1. MgNd2 in Cmcm: DFT (r2SCAN) volume per atom 31.8 Å³/atom
2. Mg2MnP2O8(11-3) in P2_1/c: r2SCAN+U (remark: perhaps lowered by a distortion) surface formation energy 0.81 J/m²
3. In2KSb2 in P6_3/mmc: r2SCAN+rVV10 width of the hyperbolic energy window 0.36 eV, chroma 9, CIELAB lightness 62, color coordinate a* -1, color coordinate b* -9, plasma energy (minimum over polarisation directions) 0.73 eV
4. Ga3AgAs2Se2 in C2: hybrid DFT (HSE06) calculated VBM–CBM gap 0.80 eV
5. Hf3Sc4O12(2-10) in P-1: DFT (r2SCAN) surface formation energy 1.24 J/m²
6. Lu3Sb5O12 in I-43m: r2SCAN, without spin-orbit coupling, over all directions CBM effective mass 2.91 mₑ
7. Mn3As(130) in Cmcm: DFT (r2SCAN) surface formation energy 0.96 J/m²
8. In2AgAsTe2 in I-4m2: Boltzmann equation in r2SCAN+rVV10 r2SCAN Boltzmann-transport lattice thermal conductivity anisotropy (highest/lowest direction) at 300 K 1.88, lattice contribution to the thermal conductivity along the least conducting axis at 300 K, calculated by solving the BTE with the r²SCAN functional 1.22 W/m-K, r2SCAN+vdW average phonon linewidth-to-frequency ratio at 300 K 4.7 %, average κL at 300 K (BTE, r2SCAN) 1.95 W/m-K
9. Ti2SrBa2O7 in Fmm2: hybrid DFT (HSE06) calculated VBM–CBM gap 3.82 eV
10. CdLi2GeTe4 in I-42m, temperature: 300, mass of: Li, mass: 20.0: Boltzmann equation in the hybrid HSE06, with Li's mass set to 20 κC/(κP + κC) at T = 300 K (phonon BTE, HSE06, mass substitution on one element) 1.56 %, relative contribution of four-phonon processes to the scattering of heat-carrying modes at 300 K, from the HSE06 Boltzmann transport equation with the atomic mass of one element modified 21.9 %, phonon mean free path at 50% cumulative lattice thermal conductivity at 300 K (BTE, HSE06, one element's mass changed) 63.4 nm, HSE06 phonon BTE thermal conductivity in the a direction at 300 K with a modified mass for one atomic species 4.23 W/m-K, κL along b at 300 K (BTE, HSE06, one element's mass modified) 4.23 W/m-K, HSE06 phonon thermal conductivity in the c direction at 300 K from the Boltzmann transport equation with the mass of one atomic species changed 2.44 W/m-K
11. CoCaSrN2 in C2/m: DFT (r2SCAN) phonon MFP at 50% of cumulative κL at 300 K from the Boltzmann transport equation with r2SCAN 19.1 nm, relative weight of four-phonon processes in the scattering of heat-conducting phonons at 300 K (r2SCAN Boltzmann transport) 6.7 %
12. Ti8ON3(10-1) in P2/m: DFT (r2SCAN) surface formation energy 2.38 J/m²
13. Sc5P4S in I4/m: DFT (r2SCAN) rigidity modulus 74 GPa, tensile modulus 179 GPa
14. Sn2AgSe3(01-12) in P-3m1: r2SCAN+rVV10 workfunction 4.46 eV
15. CuEr5S4 in I4/m: r2SCAN+rVV10 (remark: 4f moments left out) magnetic moment 0.00 μB per atom
16. MgBaO2 in P3_121: r2SCAN0 calculated VBM–CBM gap 5.78 eV